{"formula": "α-cristobalite SiO2(101) surface with a single-silanol density of 4.9 nm⁻²", "case": "reaction O-H* + Fe(iPr-amd)2 → O-Fe(iPr-amd)* + HiPr-amd (first ligand exchange; iPr-amd = N,N'-diisopropylacetamidinato), 1.63 nm² cell", "xc": "HSE06-D3(BJ)//r2SCAN+rVV10", "remark": "not checked against measurements", "adsorption energy before reaction (negative if bound) [eV]": -1.37, "reaction energy (from the separated reactants to the separated products) [eV]": -0.66, "reaction energy (from the separated reactants to the separated products, at the best site found) [eV]": -0.82, "reaction energy (from the separated reactants to the adsorbed products, before desorption) [eV]": -2.13, "desorption energy of the gaseous product [eV]": 1.47}